crystal  symmetry  system  functional  remark  result
gas-phase dissociation NiCl2(cod)⁻ → NiCl(cod) + Cl⁻  -  cod: 1,5-cyclooctadiene  ωB97M-V//ωB97X-D3(BJ)  not checked against measurements  D(0 K) 1.40 eV
monoclinic (P21/c) HfO2 with Ca on 3.12% of the cation sites and compensating vacancies on 1.56% of the O sites  -  clamped to the polar phase's (111) plane at -2% biaxial strain, in its own lowest orientation, one quasi-random Hf31CaO63 cell  r2SCAN+rVV10  the monoclinic phase is strongly distorted  mass density 9.982 g/cm³; effective frequency of the polar lattice vibrations 307 cm⁻¹
gas-phase ion-pair formation e⁻ + ZnCl2(OMe2) → ZnCl(OMe2)⁺ + Cl⁻ + e⁻  -  -  PBE0-D3(BJ)//ωB97X-D3(BJ)  not checked against measurements  thermochemical threshold at 0 K 7.39 eV
C2H5 adsorbed on Al-terminated RuAl(100)  -  -  rev-vdW-DF2  this method missed its lab check  E_f (vs. CH4(g), H2(g)) 0.75 eV
Si–Si bond cleavage in Si(GeH3)(SiH3)(OH)-SiH3 (SiGe cluster model) by H2O in aqueous solution  -  neat H₂O, direct path not via an adduct, 3 added explicit H₂O  ωB97M-V/C-PCM//B3LYP-D4  this method missed its lab check; the change with temperature is unreliable  lg(k/s⁻¹) per bond from Eyring theory in pure H2O at 80 °C -6.4; lg(k/s⁻¹) per bond from Eyring theory in pure H2O at 160 °C -4.4
substitutional V on the S site in freestanding monolayer 2H-MoS2  -  -  rev-vdW-DF2  -  q at E_F = E_VBM + E_g/2 0.00 e
AlH(CH3)(ads) → Al(CH3)(ads) + H(ads) on CoAl(110) with mixed Al/Co termination  -  -  harmonic transition-state theory on r2SCAN+rVV10//rev-vdW-DF2  the same calculation in rev-vdW-DF2 missed its lab check on barriers; the slab's lower magnetic state isn't used  log10 of the reverse rate constant in s⁻¹ at 300 °C, per site at unit coverages 12.1
α-cristobalite SiO2(101) terminated by 4.9 non-geminal single silanol groups per nm²  -  reaction O-AlMeCl* + H2O → O-AlCl(OH)* + CH4 (co-reactant's ligand exchange; following O-H* + AlMe2Cl → O-AlMeCl* + CH4; the grafted Al is bonded to one O and one OH of the surface), 1.63 nm² surface cell  transition-state theory on ωB97M-V//r2SCAN+rVV10 with a CCSD(T) cluster correction  r2SCAN+rVV10 missed its lab check on barriers  log k (base 10, s⁻¹) referenced to the adsorbed state, T = 400 °C 2.7
free-standing (0001) film of 10 cation layers cut from layered hexagonal (P63/mmc) GaN  -  3.3 x 3.3 x 4.7 Å reference cell for hkl, uncovered surfaces  r2SCAN+rVV10  not checked against measurements  ⟨d_bond⟩ in cation layer 1 from the surface (both faces averaged) 1.933 angstrom; ⟨d_bond⟩ in cation layer 2 from the surface (both faces averaged) 1.943 angstrom; ⟨d_bond⟩ in cation layer 3 from the surface (both faces averaged) 1.941 angstrom; ⟨d_bond⟩ in cation layer 4 from the surface (both faces averaged) 1.940 angstrom; ⟨d_bond⟩ in cation layer 5 from the surface (both faces averaged) 1.940 angstrom
InGaZnO4  P2/m  N on O's site next to Si on Ga's site, Ga and Zn ordered in rows, charge +1, spin 1/2, on the O site with 2 Ga and 2 Zn at a mean 2.03 Å, about C1 symmetry, nucleus: N with 1 Si at 1.76 Å, 1 Ga at 1.99 Å and 1 Zn at 2.04 Å, part of the defect and with the most spin  r2SCAN on HSE06 geometries  -  quadrupolar coupling constant C_Q for nitrogen-14 3.98 MHz; spin-up minus spin-down electron count in the atom's Voronoi cell 0.794 electrons
a-In–Ga–Zn–O with cation ratio In:Ga:Zn = 5:1:6  -  Ga atom (bonded to 4 O; 2.88 Å from the defect) at an O vacancy holding one H (charge +1; as H on metal; the missing O was bonded to 1 In, 1 Ga and 2 Zn; nearest metals Zn at 1.9 Å, In at 2.0 Å, Ga at 2.9 Å, Zn at 3.5 Å and Zn at 3.6 Å)  r2SCAN  such values missed their lab check; a learned potential made the glass; includes a lasting rearrangement of the glass  ⁷¹Ga quadrupolar coupling constant C_Q 22.5 MHz; asymmetry η_Q of the quadrupole coupling tensor 0.55
HfO2 on gallium-terminated (001) GaAs  -  model's 40 As atoms bonded to four Ga in the GaAs in a stack  PBEsol on HSE06 geometries  atoms' shifts narrowly missed their lab check; one small model of the interface  site-averaged As 3d XPS binding energy shift from the mean peak position inside the GaAs (initial-state approximation) -0.04 eV; lowest value of the initial-state As 3d core-level shift (CLS) with the mean line inside the GaAs set to zero -0.33 eV; maximum initial-state As 3d binding energy shift relative to the average line inside the GaAs 0.06 eV
4H-silicon carbide  P6_3mc  Cl dopant on a C site (Cl(C)), 4H polytype, C(h) site, q = +3, no phonon-carrier scattering, defect concentration 1×10²⁰ cm⁻³, directionally averaged  PBEsol (partly with r2SCAN force constants) + T-matrix and Boltzmann transport  the same calculation in r2SCAN missed its lab check on dopants that give free carriers; the defect's scattering is probably a little low; from a small supercell, whose images affect the defect strongly  lattice thermal conductivity (T = 300 K, boundary mean free path Λ_b = 20 nm) 23.5 W m⁻¹ K⁻¹; lattice thermal conductivity (T = 300 K, boundary mean free path Λ_b = 100 nm) 49.1 W m⁻¹ K⁻¹; lattice thermal conductivity (T = 300 K, boundary mean free path Λ_b = 1000 nm) 98.5 W m⁻¹ K⁻¹
gaseous Mo(C9H14Si)2 (C9H14Si has SMILES C[Si](C)(C)c1ccccc1)  -  from the crystal with space group P212121, 4 formula units per primitive cell, hypothetical packing copied from the Cr analogue  r2SCAN on an unrelaxed geometry taken from a crystal  -  energy of the S = 1 state relative to the S = 0 state 151 kJ/mol
loss of the N(CH3)2 ligand from adsorbed Al(N(CH3)2)(Cp) to form surface-bound Al(Cp) and N(CH3)2 species on Al/Sc-terminated Al3Sc(111)  -  -  harmonic transition-state theory on optB88-vdW//rev-vdW-DF2  the same calculation in rev-vdW-DF2 missed its lab check on barriers  log10 k_fwd (s⁻¹) at 200 °C 6.3; log10 k_fwd (s⁻¹) at 300 °C 7.6; log10 k_fwd (s⁻¹) at 400 °C 8.6; log10 of the reverse rate constant in s⁻¹ at 300 °C, per site at unit coverages 9.6
Mn_Mo with an adjacent Se vacancy in freestanding single-layer 2H-MoSe2  -  -  dielectric-dependent range-separated hybrid r2SCAN  the defect holds the carrier little better than the perfect sheet does; such values missed their lab check  double acceptor level (-1/-2) above E_v 2.51 eV; double acceptor level (-1/-2) below E_c -0.07 eV; ε(-1/-2) − E_vac -3.48 eV